Calculated properties

monoclinic Ca-Pb-Ag-Bi compound CaPbAg2Bi2 (Cm) was studied in DFT-HSE06 (remark: doubtful: it includes the strain energy of another functional's geometry), where its ΔE_mix vs. P63mc CaAgBi and P63mc PbAgBi equals 11.11 meV atom⁻¹.